Computed values

## tetragonal NbMo2O6 (space group P42nm, #102)
r2SCAN+U results
occupation n_4d per Nb atom: 2.5
barycentre of the filled part of the Nb 4d band referenced to the valence band edge Ev: -5.53 eV
occupation n_4d per Mo atom: 3.9
barycentre of the filled part of the Mo 4d band referenced to the valence band edge Ev: -3.53 eV
occupation n_2p per O atom: 4.9
barycentre of the filled part of the O 2p band referenced to the valence band edge Ev: -4.36 eV

## monoclinic C9H12N2O5 (space group P21, #4)
r2SCAN+rVV10 results
occupation n_2p per C atom: 2.5
barycentre of the filled part of the C 2p band referenced to the valence band edge Ev: -4.83 eV
occupation n_1s per H atom: 0.6
barycentre of the filled part of the H 1s band referenced to the valence band edge Ev: -5.17 eV
occupation n_2p per O atom: 4.7
barycentre of the filled part of the O 2p band referenced to the valence band edge Ev: -3.09 eV

## tetragonal SrZnGe3 (space group I4mm, #107)
r2SCAN results
occupation n_3d per Zn atom: 9.9
centre of gravity of the occupied Zn 3d states with respect to the Fermi energy: -7.80 eV
occupation n_4s per Ge atom: 1.6
centre of gravity of the occupied Ge 4s states with respect to the Fermi energy: -8.42 eV
occupation n_4p per Ge atom: 3.1
centre of gravity of the occupied Ge 4p states with respect to the Fermi energy: -3.35 eV

## alpha-TiPt
r2SCAN results
occupation n_3d per Ti atom: 2.9
centre of gravity of the occupied Ti 3d states with respect to the Fermi energy: -2.24 eV
occupation n_5d per Pt atom: 8.9
centre of gravity of the occupied Pt 5d states with respect to the Fermi energy: -4.14 eV

## HfNbGa (space group P4/nmm)
r2SCAN results
occupation n_5d per Hf atom: 2.9
centre of gravity of the occupied Hf 5d states with respect to the Fermi energy: -1.61 eV
occupation n_4d per Nb atom: 4.3
centre of gravity of the occupied Nb 4d states with respect to the Fermi energy: -1.89 eV
occupation n_4s per Ga atom: 1.1
centre of gravity of the occupied Ga 4s states with respect to the Fermi energy: -6.81 eV

## orthorhombic Cd3TeS2 (space group Fdd2, #43)
r2SCAN+rVV10 results
occupation n_3p per S atom: 5.2
barycentre of the filled part of the S 3p band referenced to the valence band edge Ev: -2.46 eV

## triclinic Bi3O2(AsO4)2 (space group P-1, #2)
r2SCAN results
occupation n_4p per As atom: 1.2
barycentre of the filled part of the As 4p band referenced to the valence band edge Ev: -4.80 eV
occupation n_2p per O atom: 5.0
barycentre of the filled part of the O 2p band referenced to the valence band edge Ev: -2.49 eV

## La3Fe2Sn7 (space group Cmmm)
r2SCAN results
occupation n_5s per Sn atom: 1.4
centre of gravity of the occupied Sn 5s states with respect to the Fermi energy: -7.46 eV
occupation n_5p per Sn atom: 2.7
centre of gravity of the occupied Sn 5p states with respect to the Fermi energy: -2.73 eV

## Sc5Pd2In4 (space group Pbam)
r2SCAN results
occupation n_5p per In atom: 2.5
centre of gravity of the occupied In 5p states with respect to the Fermi energy: -2.51 eV

## orthorhombic Ni2PdNpO8 (space group Cmmm, #65)
r2SCAN+U results
occupation n_3d per Ni atom: 8.1
centre of gravity of the occupied Ni 3d states with respect to the Fermi energy: -3.20 eV
occupation n_4d per Pd atom: 7.7
centre of gravity of the occupied Pd 4d states with respect to the Fermi energy: -4.56 eV
occupation n_6d per Np atom: 1.6
centre of gravity of the occupied Np 6d states with respect to the Fermi energy: -4.22 eV

## rhombohedral SmH2Br (space group R-3m, #166)
r2SCAN+rVV10 results
occupation n_5d per Sm atom: 1.9
barycentre of the filled part of the Sm 5d band referenced to the valence band edge Ev: -3.53 eV
occupation n_1s per H atom: 1.2
barycentre of the filled part of the H 1s band referenced to the valence band edge Ev: -3.56 eV
occupation n_4p per Br atom: 5.3
barycentre of the filled part of the Br 4p band referenced to the valence band edge Ev: -3.31 eV

## tetragonal Ba2LaRh4Sb3 (space group P-4m2, #115)
r2SCAN results
occupation n_4d per Rh atom: 8.6
centre of gravity of the occupied Rh 4d states with respect to the Fermi energy: -2.30 eV
occupation n_5s per Sb atom: 1.6
centre of gravity of the occupied Sb 5s states with respect to the Fermi energy: -9.81 eV
occupation n_5p per Sb atom: 3.7
centre of gravity of the occupied Sb 5p states with respect to the Fermi energy: -3.32 eV